InAgTi (P63/mmc); r2SCAN meta-GGA; volume 18.6 A^3/atom
Sc3YC2Te2 (P3m1); DFT-LDA (remark: doubtful: it includes the strain energy of another functional's geometry); formation energy per atom -0.94 eV atom⁻¹
V2MoN (C2/m); DFT (PBEsol); formation energy per atom -0.68 eV atom⁻¹
Sr2MgS3 (P-3m1); DFT-LDA; CBM effective mass 0.42 m_0
AgZnBa2N (P4/mmm); HSE06 hybrid DFT; density of states within about 0.2 eV of the Fermi energy 0.574 states/eV per atom
NaCaLaCl6 (P3); DFT (PBEsol); compression modulus 42 GPa
Ir7Mo (Fm-3m); DFT (PBEsol); density of states within about 0.2 eV of the Fermi energy 0.809 states/eV per atom; Hill shear modulus 239.3 GPa; modulus of elasticity (Hill average) 592.9 GPa; C11 633.2 GPa; C12 250.1 GPa; C44 277.8 GPa
YInSc5N7 (R3m); DFT (PBEsol); formation energy per atom -1.68 eV atom⁻¹
InAgAu2Pd (P3m1), on the lattice of CoAu2AgIn; DFT (PBEsol); density of states within about 0.2 eV of the Fermi energy 0.331 states/eV per atom
PtMgTe (F-43m); HSE06 hybrid DFT; density of states within about 0.2 eV of the Fermi energy 0.112 states/eV per atom
W2B3 (Imm2); HSE06 hybrid DFT; volume 9.6 A^3/atom
PtCoSi4 (P4/mmm), at 12 GPa; HSE06 hybrid DFT; calculated E_gap 0.00 eV
CdK2Br2Cl2 (C2/m); HSE06 hybrid DFT; lattice parameter along the a axis 14.69 Å; unit-cell edge length b 4.185 Å; cell parameter along the c axis 8.301 Å; density 3.183 g cm⁻³; mean nearest-neighbour distance 2.841 Å; cell angle beta (conventional cell) 120.5 deg
c-In2O3, +1.2% biaxial strain in the (001) plane; PET-OMAD-S+D3(BJ) (machine-learned potential); strain energy Es 2.702 meV atom⁻¹; average in-plane normal stress (+ tensile, − compressive) 2.772 GPa
AlZnCa2 (Cmcm); PET-OMAD-S (machine-learned potential); lowest zone-center optical phonon frequency (negative if imaginary) 83.11 cm⁻¹
TaTl2NaO4 (Cm); r2SCAN meta-GGA; lowest zone-center optical phonon frequency (negative if imaginary) 40.52 cm⁻¹
Y2Sr3O6 (I4/mmm); TASK; calculated E_gap 4.98 eV
Ti2BiLiO6 (P4mm); WC; calculated E_gap 2.37 eV
AuAgCa2O4 (C2/m); HSE06 hybrid DFT; formation energy per atom -1.55 eV atom⁻¹
AgRbAsCl6 (C2); r2SCAN+SOC; formation energy per atom -1.00 eV atom⁻¹
SrAg2PbS4 (I-42m), +0.75% uniaxial strain along [100]; PET-MAD-S 1.6 (machine-learned potential); strain energy Es 0.334 meV atom⁻¹; axial stress under uniaxial loading (tensile positive) 0.618 GPa
Al3CuNbTi (R3m); r2SCAN meta-GGA (remark: without LO-TO splitting); highest Γ-point phonon frequency 546 cm⁻¹
anti-Ruddlesden-Popper Ca4Sb2O, on the lattice of Ca4Bi2O; HSE06 hybrid DFT; calculated minimum direct energy gap 1.910 eV
Zn4Cd2S3Se3 (P3m1), -0.5% biaxial strain in the (10-10) plane; DFT (PBEsol); calculated E_gap 0.65 eV